crystal  system  functional  remark  net GPC (Ru, 300 °C) [atoms/nm²]
three-step thermal Ru ALD (Ru(DMBD)(CO)3 → O2 → NH3) on Ru(0001)  doses: 10 Pa for 2 s then 100 Pa for 10 s then 100 Pa for 10 s, with 5 s purges, dmbd: 2,3-dimethylbutadiene  a mean-field microkinetic model on r²SCAN+rVV10//rev-vdW-DF2 (worse than guessing on published processes)  this model missed its lab check; the model has no sink for the precursor's carbon, so any that stays limits growth; no growth of Ru, with solid RuO2 favoured; that may be false, as this functional puts deposition too far uphill; a gap in growth may be false, as a full layer can jam in the model  0.00